Simulation summary

[DFT (PBEsol)] CoAs2O6 (11-20) surface (#162), 9.6 Å film (remark: not the ground state): electron affinity χ = 5.9 eV
[HSE06+D3] YZnPS (R-3m), sheet, 1 layer: electron affinity χ = 4.8 eV